Computed values

MACE-MPA-0 (machine-learned potential) run on CsBa2AsCl2 [P-6m2], +0.75% uniaxial strain along [11-20] finished: lowest q = 0 optical phonon frequency ν_opt (minus sign if imaginary) = 31.47 cm^-1
PBE run on MgHg2ZnSe4 [I-42m] finished: electron band mass = 0.05 m_e
rSCAN run on HfAl2SrO6 [P-3m1] (remark: doubtful) finished: harmonic mean of the directional hole effective masses = 1.512 m_e
PBE+D3 run on Zn3S2Se [R3] finished: electron band mass = 0.15 m_e
LDA run on MoWNb2Se8 [Imm2], +2% (010) biaxial strain (remark: doubtful) finished: density of states N(E) averaged over approximately E_F ± 0.4 eV = 0.397 states/eV per atom
LDA run on In2RhLi [Fm-3m] (remark: doubtful: it includes the strain energy of another functional's geometry) finished: enthalpy of formation = -0.47 eV/atom
PBEsol run on epsilon-iron monosilicide [P213] finished: enthalpy of formation = -0.61 eV/atom [lab value: formation enthalpy -78.8 kJ/mol (298.15 K)]
PBEsol run on Pb3S2Se [P-3m1] finished: lattice parameter a = 4.215 Å, c-axis lattice parameter = 10.32 Å, theoretical density = 7.999 g/cm³, average nearest-neighbour interatomic distance = 2.967 Å
mBJ run on Sn2InCuP4 [I-4] finished: theoretical E_g^dir = 0.841 eV
MACE-MPA-0+D3(BJ) (machine-learned potential) run on cubic perovskite CsCaF3 [Pm-3m], -1% biaxial strain in the (001) plane finished: E(ε) − E(0) = 1.298 meV per atom, mean in-plane stress σ_∥ (positive = tensile) = -1.124 GPa
PBEsol run on Mo3Nb [Pm-3m] finished: density of states N(E) averaged over approximately E_F ± 0.2 eV = 1.527 states/eV per atom, average band velocity magnitude at E_F = 3.751 10⁵ m/s
PBE run on CoRuSi4 [P4/mmm] finished: lowest q = 0 optical phonon frequency ν_opt (minus sign if imaginary) = 133.7 cm^-1
PBE run on CaBaTi2O6 [P4/mmm], on the lattice of CaPbTi2O6 finished: average nearest-neighbour interatomic distance = 2.106 Å, average nearest-neighbor distance at the 12-coordinate Ba site = 2.831 Å
PET-MAD-S 1.6 (machine-learned potential) run on ordered Ga0.75Al0.25N [Cm], ordered Cm structure with 33% unlike-atom pairs finished: enthalpy of formation = -0.91 eV/atom
PBEsol run on NbHf2GeO8 [C2/m] finished: volume per atom = 10.2 A^3/atom
PBEsol run on AlTi4Si3 [Pm] finished: volume per atom = 15.0 A^3/atom